DFT results

Formula	Case	Theory	Remark	Gibbs free energy barrier at 25 °C (largest rise from the reactants or any preceding minimum) [kJ/mol]	lg(k/s⁻¹) per bond from Eyring theory at 25 °C and c(preassociated etchant) = 1 mol/L
aqueous cleavage of the Si-Si bond of SiH(OSiH3)(SiH3)-SiH3 (a cluster model of silicon's native oxide) by OH⁻ with N(CH3)4⁺	3 additional explicit water molecules, 1 M preassociated etchant, associative pathway	ωB97M-V/SMD//B3LYP-D4	this method missed its lab check; rough, as its top isn't a saddle	24.4	8.5
H2O2 oxidation of the Si–H bond in Si(OSiH3)2(SiH3)-H in water in the presence of NH3 (cluster model of native oxide on Si)	microsolvated by 3 additional waters, 1 M etchant with its components preassociated, oxidation via a stepwise route	PBE0-D3(BJ)/SMD//B3LYP-D4	this method missed its lab check	61.4	2.0